First-principles data

orthorhombic MnNiGe in Pnma, +3.6% uniaxial strain along [010] | PBE | electronic density of states near the Fermi level (within about 0.4 eV): 0.541 states/eV per atom | spin polarization near the Fermi level: -29.61 % | maximum local spin moment: 2.994 μ_B | E_strained − E_unstrained: 5.165 meV/atom